r2SCAN+rVV10 run on a-Se₀.₄₃Ge₀.₃₄Si₀.₂₃ (remark: a learned potential made the glass; this method failed its lab check; its conductivities tend to be low) finished: Allen-Feldman thermal conductivity at 300 K = 0.209 W m⁻¹ K⁻¹, thermal diffusivity α at 300 K = 0.145 mm²/s
r2SCAN+rVV10 run on a-As₀.₃Te₀.₂₆Si₀.₂₄Se₀.₂ (remark: a learned potential made the glass; this method failed its lab check; its conductivities tend to be low) finished: Allen-Feldman thermal conductivity at 300 K = 0.130 W m⁻¹ K⁻¹, thermal diffusivity α at 300 K = 0.105 mm²/s
r2SCAN+rVV10 run on amorphous Zn40Sn39Mg21 oxide (remark: a learned potential made the glass; this method failed its lab check; its conductivities tend to be low) finished: Allen-Feldman thermal conductivity at 300 K = 0.827 W m⁻¹ K⁻¹, thermal diffusivity α at 300 K = 0.313 mm²/s
r2SCAN+rVV10 run on a-S₀.₅₈As₀.₂₇In₀.₁₅ (remark: a learned potential made the glass; this method failed its lab check; its conductivities tend to be low) finished: Allen-Feldman thermal conductivity at 300 K = 0.215 W m⁻¹ K⁻¹, thermal diffusivity α at 300 K = 0.144 mm²/s
r2SCAN+rVV10 run on a-Hf₀.₇₆Si₀.₁₇Al₀.₀₇O₁.₉₆ (remark: a learned potential made the glass; this method failed its lab check; its conductivities tend to be low) finished: Allen-Feldman thermal conductivity at 300 K = 0.749 W m⁻¹ K⁻¹, thermal diffusivity α at 300 K = 0.312 mm²/s
r2SCAN+rVV10 run on amorphous Hf78Y15Zr7 oxide (remark: a learned potential made the glass; this method failed its lab check; its conductivities tend to be low) finished: Allen-Feldman thermal conductivity at 300 K = 0.825 W m⁻¹ K⁻¹, thermal diffusivity α at 300 K = 0.336 mm²/s
r2SCAN+rVV10 run on a-Ge₀.₅Se₀.₃₉Sb₀.₁₁ (remark: a learned potential made the glass; this method failed its lab check; its conductivities tend to be low) finished: Allen-Feldman thermal conductivity at 300 K = 0.204 W m⁻¹ K⁻¹, thermal diffusivity α at 300 K = 0.137 mm²/s
r2SCAN+rVV10 run on amorphous Ge12Se50Te38 (remark: a learned potential made the glass; this method failed its lab check; its conductivities tend to be low) finished: Allen-Feldman thermal conductivity at 300 K = 0.127 W m⁻¹ K⁻¹, thermal diffusivity α at 300 K = 0.105 mm²/s
r2SCAN+rVV10 run on a-Se-As-Sb (20 at.% As and 20 at.% Sb, balance Se) (remark: a learned potential made the glass; this method failed its lab check; its conductivities tend to be low) finished: Allen-Feldman thermal conductivity at 300 K = 0.161 W m⁻¹ K⁻¹, thermal diffusivity α at 300 K = 0.120 mm²/s
r2SCAN+rVV10 run on a-Ta₀.₅₄Si₀.₁₈Hf₀.₁₇Al₀.₁₁O₂.₂₁ (remark: a learned potential made the glass; this method failed its lab check; its conductivities tend to be low) finished: Allen-Feldman thermal conductivity at 300 K = 0.640 W m⁻¹ K⁻¹, thermal diffusivity α at 300 K = 0.297 mm²/s
r2SCAN+rVV10 run on a-Al₀.₇₉Ti₀.₁₄La₀.₀₇O₁.₅₇ (remark: a learned potential made the glass; this method failed its lab check; its conductivities tend to be low) finished: Allen-Feldman thermal conductivity at 300 K = 1.32 W m⁻¹ K⁻¹, thermal diffusivity α at 300 K = 0.539 mm²/s
r2SCAN+rVV10 run on amorphous Al40Si30Y30 oxynitride with 12% N (remark: a learned potential made the glass; this method failed its lab check; its conductivities tend to be low) finished: Allen-Feldman thermal conductivity at 300 K = 0.902 W m⁻¹ K⁻¹, thermal diffusivity α at 300 K = 0.414 mm²/s
r2SCAN+rVV10 run on a-Sn₀.₇₅W₀.₁₅In₀.₁O₂.₁ (remark: a learned potential made the glass; this method failed its lab check; its conductivities tend to be low) finished: Allen-Feldman thermal conductivity at 300 K = 0.747 W m⁻¹ K⁻¹, thermal diffusivity α at 300 K = 0.311 mm²/s
r2SCAN+rVV10 run on amorphous Zr47Ti31Hf11Y11 oxide (remark: a learned potential made the glass; this method failed its lab check; its conductivities tend to be low) finished: Allen-Feldman thermal conductivity at 300 K = 0.986 W m⁻¹ K⁻¹, thermal diffusivity α at 300 K = 0.392 mm²/s
r2SCAN+rVV10 run on a-Se₀.₄Ge₀.₂₈Si₀.₂₄As₀.₀₈ (remark: a learned potential made the glass; this method failed its lab check; its conductivities tend to be low) finished: Allen-Feldman thermal conductivity at 300 K = 0.206 W m⁻¹ K⁻¹, thermal diffusivity α at 300 K = 0.142 mm²/s
r2SCAN+rVV10 run on a-InGaSnOx (In:Ga:Sn = 57:24:19) (remark: a learned potential made the glass; this method failed its lab check; its conductivities tend to be low) finished: Allen-Feldman thermal conductivity at 300 K = 0.809 W m⁻¹ K⁻¹, thermal diffusivity α at 300 K = 0.322 mm²/s
r2SCAN+rVV10 run on a-Hf₀.₃₆Si₀.₂₆Nb₀.₂₃Y₀.₁₅O₂.₀₄ (remark: a learned potential made the glass; this method failed its lab check; its conductivities tend to be low) finished: Allen-Feldman thermal conductivity at 300 K = 0.721 W m⁻¹ K⁻¹, thermal diffusivity α at 300 K = 0.317 mm²/s
r2SCAN+rVV10 run on a-Se₀.₈₈P₀.₁₂ (remark: a learned potential made the glass; this method failed its lab check; its conductivities tend to be low) finished: Allen-Feldman thermal conductivity at 300 K = 0.127 W m⁻¹ K⁻¹, thermal diffusivity α at 300 K = 0.0989 mm²/s
r2SCAN+rVV10 run on a-Sn₀.₄₄In₀.₂₁Ga₀.₁₈Al₀.₁₇O₁.₇₂ (remark: a learned potential made the glass; this method failed its lab check; its conductivities tend to be low) finished: Allen-Feldman thermal conductivity at 300 K = 0.790 W m⁻¹ K⁻¹, thermal diffusivity α at 300 K = 0.321 mm²/s
r2SCAN+rVV10 run on amorphous Ti85La10Zr5 oxide (remark: a learned potential made the glass; this method failed its lab check; its conductivities tend to be low) finished: Allen-Feldman thermal conductivity at 300 K = 1.11 W m⁻¹ K⁻¹, thermal diffusivity α at 300 K = 0.425 mm²/s
r2SCAN+rVV10 run on amorphous hafnium magnesium zirconium oxynitride (Hf₀.₄₅Mg₀.₃₉Zr₀.₁₆O₁.₄₄₇N₀.₁₀₉) (remark: a learned potential made the glass; this method failed its lab check; its conductivities tend to be low) finished: Allen-Feldman thermal conductivity at 300 K = 0.866 W m⁻¹ K⁻¹, thermal diffusivity α at 300 K = 0.339 mm²/s
r2SCAN+rVV10 run on a-Si₀.₄₆Te₀.₃₉Sn₀.₁₅ (remark: a learned potential made the glass; this method failed its lab check; its conductivities tend to be low) finished: Allen-Feldman thermal conductivity at 300 K = 0.160 W m⁻¹ K⁻¹, thermal diffusivity α at 300 K = 0.126 mm²/s
r2SCAN+rVV10 run on amorphous Sn79Ge16Ga5 oxide (remark: a learned potential made the glass; this method failed its lab check; its conductivities tend to be low) finished: Allen-Feldman thermal conductivity at 300 K = 0.772 W m⁻¹ K⁻¹, thermal diffusivity α at 300 K = 0.318 mm²/s
r2SCAN+rVV10 run on a-Se₀.₈₅As₀.₁₅ (remark: a learned potential made the glass; this method failed its lab check; its conductivities tend to be low) finished: Allen-Feldman thermal conductivity at 300 K = 0.134 W m⁻¹ K⁻¹, thermal diffusivity α at 300 K = 0.104 mm²/s